At the r2SCANh level, Mg16Sn8Ge8BiP31 [P1] shows a calculated band gap with spin-orbit coupling of 2.00 eV, a density of 3.38 g/cm³ and an energy above competing phases of 23 meV/atom.
According to r2SCANh, Ca7MgO48Te8Ti8 [P312, trigonal] has a calculated band gap with spin-orbit coupling of 4.02 eV, a density of 4.56 g/cm³ and an energy above competing phases of 14 meV/atom.
At the r2SCANh level, MgNb16O32Sr7 [Cm, monoclinic] shows a calculated band gap with spin-orbit coupling of 1.80 eV, a density of 5.96 g/cm³ and an energy above competing phases of 20 meV/atom.
At the hybrid DFT (HSE06) level, Ge8SSe7 [P-1, triclinic] shows a calculated band gap with spin-orbit coupling of 1.40 eV.